{"compound": "CGeSi₄", "space_group": "P3m1, No. 156", "system": "Al_{Ge} center, 1 out of 4", "method": "GFN1-xTB (tight binding)", "DOS near EF (about ±0.4 eV) [states/eV per atom]": 0.143}
{"compound": "CsCl-type LiPb", "method": "PBE+D3", "DOS near EF (about ±0.4 eV) [states/eV per atom]": 0.349}
{"compound": "CHfN₂Zr₂", "space_group": "P3̄m1, No. 164", "system": "P_{C} center, 1 out of 4", "method": "PBE", "DOS near EF (about ±0.4 eV) [states/eV per atom]": 0.300}
{"compound": "AgAl₆Cu", "space_group": "P4/mmm, No. 123", "system": "Pt_{Cu} center, 1 out of 4", "method": "PBE", "DOS near EF (about ±0.4 eV) [states/eV per atom]": 0.349}